First-principles data

crystal	symmetry	case	method	remark	reciprocal of the direction-averaged inverse hole effective mass [m_0]
Pb5CdSe3Te3	P3m1	-3% biaxial strain parallel to (11-20)	PBEsol	doubtful: the gap is so narrow that the bands may be inverted	0.153